First-principles data

Within r²SCAN, Mn₂VTi₂C₂ (No. 139) is found to have a formation enthalpy of -0.63 eV/atom.

VCr₂O₅ (No. 13) was studied in r2SCAN+U, where its formation enthalpy equals -2.39 eV/atom.

Within r²SCAN, ScAuO (No. 166) is found to have a formation enthalpy of -2.31 eV/atom.

Ag3ScZrTe5 (Pm) was studied in r2SCAN+rVV10, where its formation enthalpy equals -0.68 eV/atom.

Hf₂ZnCaN₄ (No. 8) was studied in r²SCAN, where its formation enthalpy equals -1.49 eV/atom.

Within r²SCAN, NbHfBa₂Te₆ (No. 1) is found to have a formation enthalpy of -1.25 eV/atom.

ordered Cd₀.₄Zn₀.₆O (No. 31) was studied in r²SCAN, where its formation enthalpy equals -1.46 eV/atom.

Li₄O (No. 191) was studied in r²SCAN, where its formation enthalpy equals -0.91 eV/atom.

Within r2SCAN+rVV10, Nb7S9 (R3) is found to have a formation enthalpy of -1.23 eV/atom.

Within r²SCAN, Cu₁₁Pd₃Ni₄Co₆ (No. 99) is found to have a formation enthalpy of -0.03 eV/atom.

Within r²SCAN, Cu₂V₂La (No. 166) is found to have a formation enthalpy of -0.08 eV/atom.

IrInFeS₅ (No. 12) was studied in HSE06+D3, where its formation enthalpy equals -0.63 eV/atom.

Within r²SCAN, Co₃O₂F₄ (No. 136) is found to have a formation enthalpy of -1.84 eV/atom.

Ca₃N₂ (No. 12) was studied in r²SCAN, where its formation enthalpy equals -0.83 eV/atom. When Ca3N2 (hexagonal) is measured, the formation enthalpy is -432 kJ/mol.

Within r²SCAN, MnLiP (No. 62) is found to have a formation enthalpy of -0.73 eV/atom.

ScSi₃N₅ (No. 11) was studied in r²SCAN, where its formation enthalpy equals -1.38 eV/atom.